Simulation summary

crystal  space group  system  theory  remark  result
rhombohedral Cu5Pd21Sn26Zr26  R3  neutral Zr vacancy (V(Zr))  DFT-r2SCAN  -  change of the net moment by a vacancy 0.00 μB
Cu2Co2Te5Se  Pmmn  -  DFT-r2SCAN  -  formation energy -0.09 eV/atom
La2Si3O9  P63/m  -  DFT-r2SCAN  -  formation energy -3.35 eV/atom
tetragonal NiPb  P4/nmm  -  DFT-r2SCAN  -  bulk modulus 41 GPa
tetragonal HgPPd5  P4/mmm  -  DFT-r2SCAN  -  shear modulus 49 GPa; Young's modulus 133 GPa
orthorhombic Au4Cu5Si  Cmmm  (151) slab  DFT-r2SCAN  -  work function 5.01 eV
KFe3(SO4)2(OH)6  R-3m  -  r²SCAN+U  the magnetic order is undecided  net magnetic moment 0.19 μB/atom
orthorhombic AsCs3Se3W  Pnma  -  DFT-HSE06  -  calculated band gap 2.07 eV